DFT results

Q: What does RPBE//r²SCAN+rVV10 give for the reaction Al(C2H5)2* + F* + C2H6(g) → Al(C2H5)3* + HF(g) at a top Al atom (originally bonded to 3 F and 3 O) on (0001) surface of fluorinated α-Al2O3, 10.2 F atoms/nm² (in a rebuilt form of the surface, 1.37 nm² cell) (remark: not checked against measurements; a state may be metastable; the starting site has a lower form; the surface has many rebuilt forms, and lower ones may exist)?
A: The ligand uptake energy (negative = exothermic) is 2.74 eV.